| Formula | Symmetry | System | Method | Remark | Surface energy [J/m²] |
|---|---|---|---|---|---|
| Ac1 As2 Pt2(201) slab | Pnma | - | r²SCAN | perhaps lowered by a distortion | 0.90 |
| Cu1 Hg1 Li3 S8 Si1 Sn1 Zn1(101) slab | P2 | - | r²SCAN | - | 0.57 |
| Hf2 Ir2 Rh5 Sb7 Ta4(21$\bar{3}$) slab | P1 | - | r²SCAN | may be polar | 1.79 |
| O25 P6 Si5(10$\bar{1}$4) slab | R$\bar{3}$ | - | r2SCAN+rVV10 | perhaps lowered by a distortion | 1.65 |
| Al7 As16 Cd1 Ga7 Pb1(100) slab | C2 | - | r²SCAN | - | 0.88 |
| KCuZrS3 | Cmcm | (001) surface | r²SCAN | - | 0.51 |
| LiCuAl2Ge4N8 | P1 | (1-10) surface | r²SCAN | may be polar | 1.95 |
| Cu1 Ga2 Rh1(001) slab | P4$_2$22 | - | r2SCAN+rVV10 | - | 1.62 |
| B1 O4 Pa1(010) slab | Pmma | - | r2SCAN+rVV10 | - | 0.98 |
| Heusler Co2NbAl | Fm-3m | (110) surface | r²SCAN | - | 2.64 |
| defect zincblende Si$_3$P$_4$(100) slab | - | - | r²SCAN | - | 0.77 |
| Al12 Ba3 S20(101) slab | Pmn2$_1$ | - | r²SCAN | - | 0.54 |
| BaPtSn2 | Cmcm | (170) surface | r²SCAN | - | 0.60 |
| Co2 Ge3(11$\bar{2}$0) slab | P$\bar{3}$m1 | - | r²SCAN | - | 0.73 |
| Ga3 In1 Se5(11$\bar{2}$0) slab | P3m1 | - | r2SCAN+rVV10 | - | 0.63 |
| L12 YPd$_3$(100) slab | Pm$\bar{3}$m | - | r²SCAN | - | 1.68 |
| Ge13 Os4 Sm3(100) slab | Pm$\bar{3}$n | - | r²SCAN | - | 1.25 |
| As2 La1(111) slab | P2$_1$/c | - | GGA-PBEsol | - | 0.72 |
| GaB3As4 | I-42m | (110) surface | r2SCAN+rVV10 | - | 1.28 |
| Hf3 O10 Se2 Zr3(100) slab | Pc | - | r2SCAN+rVV10 | - | 0.27 |
| Cu18 Ga9 In8 O36 Tl1(10$\bar{1}$0) slab | P$\bar{3}$m1 | - | r²SCAN | - | 0.59 |
| Al2 As4 Cd1 In2 S4 Zn3(100) slab | Cmm2 | - | r²SCAN | - | 0.61 |
| Ir1 Re3(10$\bar{1}$1) slab | P6$_3$/mmc | - | r²SCAN | - | 3.65 |
| Zr4Mn3Fe3Co2 | R-3m | (10-14) surface | r²SCAN | - | 2.29 |
| NbGaSi | Cmcm | (111) surface | r²SCAN | - | 1.77 |
| ordered Ta$_{1.5}$Nb$_{0.5}$Si(112) slab | Cmmm | - | r²SCAN | - | 2.74 |
| NaCaSbO4 | Pnma | (011) surface | r²SCAN | - | 1.17 |
| Bi2 Ru8 Sc1 Zr5(112) slab | P4/mmm | - | r2SCAN+rVV10 | - | 2.19 |
| In1 O2 Y1(10$\bar{1}$7) slab | R$\bar{3}$m | - | r2SCAN+rVV10 | - | 0.26 |
| B2 Fe3(201) slab | P4/mbm | - | r²SCAN | - | 2.51 |
| Nb3 Os8 Sc3 Sn2(110) slab | Pm$\bar{3}$m | - | r2SCAN+rVV10 | - | 2.67 |
| Ca1 Li3 N4 Si1 Y1(111) slab | C2/m | - | r²SCAN | - | 1.16 |